| Crystal | Space group | Method | Result | lab value |
|---|---|---|---|---|
| scandium zirconium titanium boride ScZrTiB$_{6}$ | P6mm | r2SCAN | bulk modulus K 230 GPa | - |
| barium cerium antimonide BaCeSb$_{2}$ | R$\bar{3}$m | r²SCAN+rVV10 | magnetic moment 0.00 μ_B/atom | - |
| omeiite (OsAs$_{2}$) | - | HSE06 | computed bandgap energy 1.27 eV | optical gap 0.9 eV (300 K, direct) |
| Ni2In-type MnCoSi | - | r2SCAN | maximum magnetic moment on an individual atom 3.28 μB; magnetisation μ$_{0M}$ 0.00 T; magnitude of the spin polarisation of the Fermi-level density of states 0.00 %; min(E$_{non}$-FM) − E$_{FM}$ -23 meV per magnetic atom | MnCoSi (TiNiSi type, Pnma): ordered moment 3 μB (for Mn, approximate) |